First-principles data

According to LAK on r2SCAN geometries, an O atom (bonded to 1 In, 1 Ga and 2 Zn at 1.91 to 2.14 Å) in amorphous oxide with a metal composition of In:Ga:Zn = 2:2:1 (quenched structure 1, no defects) (remark: such values missed their lab check; a learned potential made the glass) has a C_Q (e²qQ/h) of ¹⁷O of 1.75 MHz.
According to transition-state theory on rev-vdW-DF2//r2SCAN+rVV10, the reaction Cl* + Si2H6 → H* + SiH2(SiH3)Cl on Cl-terminated Si0.5Ge0.5(100)-(2×1) (one Cl per dimer atom) (1.22 nm² surface unit cell, gas-phase pressure of 10 Pa) (remark: this method missed its lab check on sticking probabilities; a lower path may exist; a lower, reacted state exists; one random arrangement of the alloy) has an Arrhenius activation energy for reaction from the adsorbed state (250 °C) of 1.31 eV, a log10 of the forward rate constant from the adsorbed state (s⁻¹) at 250 °C of -1.5, a log10(k_rev/s⁻¹) at 250 °C of 0.6 and a log10 of the fraction of impinging molecules that react at 250 °C of -15.1.
At the HISS level, Tc on the Hf site in monoclinic hafnium oxide (net spin moment: 1 μB for charge -2, 0 μB for charge -3) (remark: one charge is never the lowest (negative U); a lower electronic state was found; one vibration describes it poorly; such values missed their lab check) shows a Huang–Rhys factor in charge state -2, starting from the geometry of charge state -3 of 65, an effective vibrational energy ħΩ of the charge -2 state along the -2/-3 configuration coordinate of 23 meV, a Huang–Rhys factor in charge state -3, starting from the geometry of charge state -2 of 48 and an effective vibrational energy ħΩ of the charge -3 state along the -2/-3 configuration coordinate of 23 meV.
At the r2SCAN meta-GGA level, substitutional P solute on the Te site at a coherent (111) twin boundary in CdTe (cadmium telluride) [F-43m] (rotational twin, charge state -1) shows a Bader charge on P at the site closest to the fault plane of -0.83 e, a nearest-neighbour distance of P at the site closest to the fault plane of 2.508 angstrom, a Q_Bader(P), far from the fault of -0.83 e and a distance between P and its closest neighboring atom, far from the fault of 2.506 angstrom.
At the r2SCAN meta-GGA level, planar-constrained hexagonal h-Al0.75Sc0.25N with 16.7% of the cations replaced by Ga (ε_xx = ε_yy = +3% referred to the wurtzite phase's (0001) plane, one SQS realization, Al28Sc12Ga8N48) (remark: not checked against measurements) shows a ΔE relative to the wurtzite film of 162.4 meV per formula unit.
According to B3LYP-D4/C-PCM, the first activated complex in the rupture of the Si-Ge bond of the SiGe model cluster Si(GeH3)3-GeH3 by the F⁻ anion in aqueous medium (3 further explicit waters, etchant at 1 mol/L, associative path; at this point: Si-F forms) has a Si(central)–Ge(leaving) bond length of 2.391 angstrom, a magnitude of the imaginary wavenumber of 83 1/cm, a length of the partially formed Si-F bond of 2.131 angstrom and an angle θ between the incipient bond and the bond to the leaving group (LG) of 82 degrees.
According to HSE06 ΔSCF on r2SCAN+rVV10 geometries, a C atom (in C6H18N3Sn; bonded to 3 H and N; one of 6 alike) of the adsorbed product of the step N-H* + Sn(NMe2)4 → N-Sn(NMe2)3* + HNMe2 on β-Si3N4(0001) surface with 6.0 NH2 and 6.0 NH groups per nm² (at a coverage of 0.67/nm²) (remark: not checked against measurements; the product may have lower forms) has a C 1s binding energy shift with respect to C bound to 3 H and one N in gas-phase TDMASn of -0.94 eV.
At the GGA-PBEsol level, perovskite SrTiO3 with 1 Y for Ti and 1 Ta for Ti in 8 formula units (lowest arrangement found, stress-free, space group P1, pseudocubic axes a ≤ b ≤ c, single domain at 0 K and fixed strain) (remark: the same calculation in r2SCAN+rVV10 missed its lab check; seems to include a switch that may be irreversible; the cell is polar, so this may be a frozen ferroelectric's response; omits the quantum motion that keeps real SrTiO3 non-polar) shows a ΔD/(ε_0 ΔE) along b between E = ±1 MV/cm of 235, an induced polarization along b at 1 MV/cm (stiffer sense) of 4.81 μC cm⁻², a b-axis energy storage density (ESD) at 1 MV/cm in the stiffer sense of 2.24 J/cm³, an induced dipole moment per unit volume at 1 MV/cm along the dielectrically softer sense of b of 36.66 μC cm⁻² and a stored energy density at 1 MV/cm along the b axis for the softer field polarity of 2.26 J/cm³.